DFT results

| Compound | Space group | experiment | Theory | Remark | Superconducting critical temperature Tc (anisotropic Migdal–Eliashberg) [K] |
|---|---|---|---|---|---|
| hexagonal MoRu₃ | P6₃/mmc | - | anisotropic Eliashberg theory in PBEsol | - | 5.3 |
| cubic Ni₃Sn₇ | Im3̄m | - | anisotropic Eliashberg theory in PBEsol | - | 2.0 |
| monoclinic Nd₃Rh₃Si | C2/m | - | anisotropic Eliashberg theory in PBEsol | - | 0.8 |
| orthorhombic Y₃Ir₃Zn | Cmcm | - | anisotropic Eliashberg theory in PBEsol | - | 0.5 |
| La4Mg | I4/m | - | anisotropic Eliashberg theory in PBEsol | - | 7.2 |
| trigonal CaTi₂N₃ | P3̄m1 | - | anisotropic Eliashberg theory in PBEsol | - | 6.9 |
| fcc La | Fm-3m | superconducting temperature 6.06 K (β (fcc)) | anisotropic Eliashberg theory in PBEsol | relaxed again to a volume 9% smaller than its try's | 14.1 |
| Sn4P3 | R-3m | - | anisotropic Eliashberg theory in PBEsol | - | 0.3 |
| rock-salt VC | - | superconducting temperature 3.2 K (NaCl type, after C+ ion implantation) | anisotropic Eliashberg theory in PBEsol | - | 16.0 |
| C54 TiGe₂ | - | - | anisotropic Eliashberg theory in PBEsol | - | 0.0 |
| Sc4Se3S | Cmmm | - | anisotropic Eliashberg theory in PBEsol | - | 1.2 |
| trigonal ScHf₂N₃ | P3̄m1 | - | anisotropic Eliashberg theory in PBEsol | - | 2.9 |
| cubic ScZrTcRu | F4̄3m | - | anisotropic Eliashberg theory in PBEsol | - | 3.4 |
| orthorhombic Y₆Ag₂In | Immm | - | anisotropic Eliashberg theory in PBEsol | - | 0.6 |